Simulation summary

With DFT (r2SCAN), we obtain for Zr3HfSb2P2 (P3m1) a volume per atom of 21.1 Å^3/atom.
Calculations on MnHf(SO4)3 (R3c) with r²SCAN+U yield a volume per atom of 15.2 Å^3/atom.
Calculations on Ni3Sc4C5 (C2/m) with DFT (r2SCAN) yield a volume per atom of 12.5 Å^3/atom.
Calculations on Cs2ReBr2Cl4 (I4/mmm) with r²SCAN+rVV10 yield a volume per atom of 30.7 Å^3/atom.